Calculated properties

| Crystal | Symmetry | Case | Theory | Cl LVM energy (lowest of 3 modes, fixed host) [meV] | ħω_2 of Cl in the frozen host (ω1 ≤ ω2 ≤ ω3) [meV] | Highest Cl vibrational frequency ħω in the rigid-lattice approximation [meV] |
|---|---|---|---|---|---|---|
| ZrSi2 | No. 63 | interstitial Cl, another low site, Cl takes a site of Si and pushes that atom out, Cl next to 2 Zr and 7 Si, host Si displaced off the lattice sites, 0.58 Å from the nearest ideal Si site | r2SCAN | 18 | 21 | 42 |
| MoSi2 | No. 139 | interstitial Cl, another low site, Cl takes a site of Si and pushes that atom out, Cl next to 5 Mo and 5 Si, host Si displaced off the lattice sites, 0.22 Å from the nearest ideal Si site | r2SCAN | 28 | 29 | 36 |